First-principles data

When a nearest-neighbor N(O)–N(O) pair in hafnium silicate (HfSiO4) (I41/amd) (q = -1, S = 1/2, approximately C1 symmetry) is calculated with HSE06 (remark: this charge is never the stable one), the total net spin on hafnium atoms is -0.01 electrons, the total net spin on nitrogen atoms is 0.91 electrons, the total net spin on oxygen atoms is 0.08 electrons and the total net spin on silicon atoms is 0.01 electrons.
When Y on Hf's site next to Zr on Hf's site in monoclinic HfO2 (P21/c) (charge 0, spin 1/2, about C1 symmetry) is calculated with DD-PBE0 on HSE06 geometries, the total net spin on hafnium atoms is -0.03 electrons, the total net spin on oxygen atoms is 1.04 electrons, the total net spin on yttrium atoms is 0.00 electrons and the total net spin on zirconium atoms is 0.00 electrons.
When a nearest-neighbor N(O)–N(O) pair in HZO (HfZrO4) (Pc) (polar orthorhombic phase, Hf and Zr in alternating (001) planes, charge state +3, S = 1/2, at the O site with 2 Hf and 1 Zr neighbours (mean 2.11 Å) and the O site with 2 Hf and 2 Zr neighbours (mean 2.19 Å), approximate C1 symmetry) is calculated with PBEsol on HSE06 geometries, the total net spin on hafnium atoms is 0.05 electrons, the total net spin on nitrogen atoms is 0.70 electrons, the total net spin on oxygen atoms is 0.16 electrons and the total net spin on zirconium atoms is 0.08 electrons.